| compound | space group | system | method | remark | result |
|---|---|---|---|---|---|
| CoPt2Cu | I4/mmm | (100) surface, 7.6 Å film | r²SCAN | - | density of states N(E) averaged over approximately E_F ± 0.2 eV 0.741 states/eV per atom; electron spin polarization in an energy window around E_F -38.26 %; maximum atom-resolved spin moment 2.328 Bohr magnetons |
| triclinic Ag7Cu2 | #2 | (100) facet, 9.3 Å thick layer | mTASK | - | density of states N(E) averaged over approximately E_F ± 0.2 eV 0.232 states/eV per atom |
| tetragonal MgNb2Ir3 | #123 | (110) facet, 6.2 Å thick layer | HSE03 | - | density of states N(E) averaged over approximately E_F ± 0.2 eV 0.561 states/eV per atom |
| La2HfZrPt2 | Ibam | (001) surface, 9.3 Å film | HISS | - | density of states N(E) averaged over approximately E_F ± 0.2 eV 0.819 states/eV per atom |
| ScZn2 | P63/mmc | (10-10) surface, 4.5 Å film | vdW-DF-C09 | - | density of states N(E) averaged over approximately E_F ± 0.2 eV 1.215 states/eV per atom |
| CuAu-type LiBi | - | (110) facet, 16.5 Å thick layer | vdW-DF-C09 | - | density of states N(E) averaged over approximately E_F ± 0.2 eV 0.313 states/eV per atom |
| InVSe2 | P-6m2 | (11-20) surface, 9.8 Å film | GGA-PBEsol | - | density of states N(E) averaged over approximately E_F ± 0.2 eV 0.549 states/eV per atom |
| orthorhombic YbNiC2 | #38 | (010) facet, 4.5 Å thick layer | GGA-PBEsol | 4f levels left out | density of states N(E) averaged over approximately E_F ± 0.2 eV 3.150 states/eV per atom; maximum atom-resolved spin moment 0.000 Bohr magnetons |
| cubic PtZnIn | #216 | (110) facet, 8.7 Å thick layer | GGA-PBEsol | doubtful: the k-mesh, or the interpolation on it, may be too coarse | density of states N(E) averaged over approximately E_F ± 0.2 eV 0.444 states/eV per atom |
| monoclinic CsVS2 | #15 | (100) facet, 10.2 Å thick layer | GGA-PBEsol | - | density of states N(E) averaged over approximately E_F ± 0.2 eV 0.495 states/eV per atom; maximum atom-resolved spin moment 0.578 Bohr magnetons |
| hexagonal Ca3Pd2Ga3Ge | #189 | (10-10) facet, 6.3 Å thick layer | DFT-LDA | - | density of states N(E) averaged over approximately E_F ± 0.2 eV 0.327 states/eV per atom |
| C54 TiGe2 | Fddd | (010) surface, 10.7 Å film | optB88-vdW | - | density of states N(E) averaged over approximately E_F ± 0.2 eV 0.511 states/eV per atom |
| hexagonal Ru2CoNi | #187 | - | GGA-PBEsol | - | density of states N(E) averaged over approximately E_F ± 0.2 eV 1.096 states/eV per atom; ⟨v_F⟩ 3.384 10⁵ m/s; electron spin polarization in an energy window around E_F 8.22 %; arithmetic mean of the Voigt and Reuss shear moduli 129.4 GPa; aggregate Young's modulus Y (VRH) 337.6 GPa; stiffness matrix element C11 477.1 GPa |
| orthorhombic PtAuAg2 | #25 | (110) facet, 9.2 Å thick layer | r2SCAN+D3(BJ)-ATM+SOC | doubtful | density of states N(E) averaged over approximately E_F ± 0.2 eV 0.367 states/eV per atom |
| cubic YPo | #225 | (10-10) facet, 7.6 Å thick layer | r2SCAN+D3(BJ)-ATM+SOC | - | density of states N(E) averaged over approximately E_F ± 0.2 eV 0.639 states/eV per atom |
| tetragonal VFePtPd | #119 | (100) facet, 3.8 Å thick layer | GGA-PBEsol | doubtful | density of states N(E) averaged over approximately E_F ± 0.2 eV 1.300 states/eV per atom; electron spin polarization in an energy window around E_F -44.81 %; maximum atom-resolved spin moment 2.825 Bohr magnetons |
| cubic HfCu2In | #225 | (110) facet, 4.5 Å thick layer | DFT-LDA | - | density of states N(E) averaged over approximately E_F ± 0.2 eV 0.703 states/eV per atom |
| CrB-type YGe | - | (110) facet, 7.9 Å thick layer | HSE | - | density of states N(E) averaged over approximately E_F ± 0.2 eV 0.689 states/eV per atom |
| tetragonal TiPt2Cu | #123 | - | GGA-PBEsol | - | density of states N(E) averaged over approximately E_F ± 0.2 eV 0.383 states/eV per atom; ⟨v_F⟩ 5.057 10⁵ m/s; stiffness matrix element C11 245.0 GPa; stiffness matrix element C12 247.2 GPa; stiffness matrix element C13 147.9 GPa; stiffness matrix element C33 441.6 GPa |
| tetragonal SrIr2In2 | #139 | - | GGA-PBEsol | - | density of states N(E) averaged over approximately E_F ± 0.2 eV 0.461 states/eV per atom; arithmetic mean of the Voigt and Reuss shear moduli 31.87 GPa; aggregate Young's modulus Y (VRH) 87.11 GPa; stiffness matrix element C11 150.4 GPa; stiffness matrix element C12 64.85 GPa; stiffness matrix element C13 98.20 GPa |
| La2Sc | - | slab model of the (110) surface, approximately 10 Å thick | mBEEF | - | density of states N(E) averaged over approximately E_F ± 0.2 eV 1.624 states/eV per atom |
| IrCoPtAl | P4mm | (110) surface, 5.9 Å film | GGA-PBEsol | - | density of states N(E) averaged over approximately E_F ± 0.2 eV 1.055 states/eV per atom; electron spin polarization in an energy window around E_F -49.50 %; maximum atom-resolved spin moment 1.977 Bohr magnetons |
| tetragonal LaCuNiGe2 | #119 | (100) facet, 8.3 Å thick layer | GGA-PBEsol | doubtful | density of states N(E) averaged over approximately E_F ± 0.2 eV 0.713 states/eV per atom |
| orthorhombic Zr3N2 | #71 | (010) facet, 9.0 Å thick layer | HSE | - | density of states N(E) averaged over approximately E_F ± 0.2 eV 0.279 states/eV per atom |